rev-vdW-DF2//r2SCAN+rVV10 predicts that the etch step (*O)3Si(SH) + HCl(g) → (*O)3SiCl + H2S(g) (HCl replacing SH) on SiO2(101) surface in the α-cristobalite phase with a silanol number of 4.9 OH/nm² (single silanols) (1.63 nm² surface cell) (remark: not checked against measurements) has an adsorption energy of the pre-reaction complex (negative if exothermic) of -0.35 eV, an energy of the separated products relative to the separated reactants of -0.20 eV, an energy of the adsorbed products relative to the separated reactants of -0.63 eV and an energy required to desorb the volatile reaction product of 0.43 eV. HSE06-D3(BJ)//r2SCAN+rVV10 predicts that the etch step (*Ge)(*Si)SiF2 + HF(g) → (*Si)SiF3 + *GeH (HF breaking the Si-Ge back bond; once the site has reacted with 1 F2; Ge in place of one of the site's Si neighbours) on Si(100)-(2×1) passivated with one F per dimer atom (two per dimer) (1.18 nm² surface cell) (remark: not checked against measurements) has an adsorption energy of the unreacted molecule (negative = exothermic) of -0.26 eV and a ΔE from the separated reactants to the product of -0.92 eV. HSE06-D3(BJ)//r2SCAN+rVV10 gives the ligand transfer O* + Hacnac → O-H* + acnac* (acnac = 4-iminopent-2-en-2-olate), which hands acnac to a top Mo atom (originally bonded to 6 O) on MoO3(010) (α phase, bare surface) (1.29 nm² surface cell) (remark: not checked against measurements; its electronic state is in doubt; the slab may be too thin) an adsorption energy of the unreacted molecule (negative = exothermic) of -0.42 eV. HSE06-D3(BJ)//r2SCAN+rVV10 predicts that the reaction BH3(g) → BH2* + H* (dissociative adsorption; BH2 goes to the C atom and H to the Si atom) at an atom of a step's edge and a top atom bonded to it (bare Si and bare C) on otherwise H-covered 4H-SiC(000-1) with bilayer steps (2.62 nm² cell) (remark: not checked against measurements) has a precursor-state adsorption energy before reaction (negative = bound) of -2.18 eV and a ΔE_rxn from the separated reactants to the product of -3.44 eV. RPBE//r2SCAN+rVV10 predicts that the reaction O-Hf(C5H5)(NMe2)2* + H2O → O-Hf(C5H5)(NMe2)(OH)* + HNMe2 (co-reactant's ligand exchange; following O-H* + HfCp(NMe2)3 → O-Hf(C5H5)(NMe2)2* + HNMe2; the grafted Hf is bonded to two O of the surface) on hydroxylated (-111) surface of monoclinic HfO2, bearing 2.3 terminal and 2.3 bridging OH groups per square nanometre (1.31 nm² surface cell) (remark: not checked against measurements) has a precursor-state adsorption energy before reaction (negative = bound) of -0.60 eV, an overall reaction energy, from separated reactants to separated products of -1.78 eV and a reaction energy ΔE, separated reactants → adsorbed products (before desorption) of 0.38 eV. r2SCAN+rVV10 gives the etch step (*N)2SiF2 + HF(g) → (*N)SiF3 + *NH (HF breaking the Si-N back bond, with a neighbouring group of the surface as the proton's relay; once the site has reacted with 1 HF; the site also has a dative bond to *NH) on Si3N4 (amorphous, surface NH2: 4.3 nm⁻², surface NH: 4.3 nm⁻²) (at the Si that starts bonded to F at 1.64, F at 1.68, N at 1.86, N at 1.96 and N at 1.97 Å, whose 1.86 Å bond breaks, 1.16 nm² cell) (remark: not checked against measurements; one patch of a glass that a learned potential made; one site of one small amorphous model; the surface is metastable, as it has a lower form) an adsorption energy of the pre-reaction complex (negative if exothermic) of -0.95 eV and a reaction energy ΔE at the best site identified (product minus isolated reactants) of -4.16 eV. rev-vdW-DF2//r2SCAN+rVV10 predicts that the etch step (*Ge)2(*SiCl)GeCl + Cl2(g) → (*Ge)2GeCl2 + *SiCl2 (Cl2 breaking the Ge-Si dimer bond) on Cl-covered Si0.5Ge0.5(100) surface (2×1, 1 Cl on each dimer atom) (Ge site, nearest neighbors before the step: Cl 2.16 Å, Ge 2.44 Å, Ge 2.45 Å, Si 2.47 Å, bond broken: 2.47 Å, cell area: 1.22 nm²) (remark: not checked against measurements; one random arrangement of the alloy) has an adsorption energy of the pre-reaction complex (negative if exothermic) of -0.21 eV, a reaction energy ΔEr (product relative to isolated reactants) of -1.67 eV and a reaction energy ΔE at the best site identified (product minus isolated reactants) of -1.77 eV. ωB97M-V//r2SCAN+rVV10 with a CCSD(T) cluster correction gives the reaction Si3H8(g) + H* → SiH3* + Si2H6(g) (exchange with a surface group; the two bonds swap partners) at a surface Ge atom on H-covered Ge(110) (1.36 nm² cell) (remark: not checked against measurements) a precursor-state adsorption energy before reaction (negative = bound) of -0.44 eV, an overall reaction energy, from separated reactants to separated products of -0.35 eV, a reaction energy ΔE, separated reactants → adsorbed products (before desorption) of -0.69 eV and an energy cost of desorbing the gaseous product from the surface of 0.34 eV. r2SCAN+rVV10 gives the reaction O-H* + InCp → O-In* + CpH (first ligand exchange) on hydroxylated bixbyite In2O3(111), with 3.4 bridging OH per nm² (1.78 nm² cell) (remark: not checked against measurements) a precursor-state adsorption energy before reaction (negative = bound) of -1.47 eV, an overall reaction energy, from separated reactants to separated products of -0.12 eV, a reaction energy ΔE, separated reactants → adsorbed products (before desorption) of -0.74 eV and an energy cost of desorbing the gaseous product from the surface of 0.63 eV. r2SCAN+rVV10 gives the reaction BH3(g) → BH2* + H* (dissociative adsorption; BH2 goes to the Sn atom and H to the Ge atom) at the two atoms of one dimer (bare Ge and bare Sn) on otherwise H-terminated Ge(001)-(2×1) (2.56 nm² surface cell) (remark: not checked against measurements) a precursor-state adsorption energy before reaction (negative = bound) of -1.31 eV and a ΔE_rxn from the separated reactants to the product of -1.46 eV.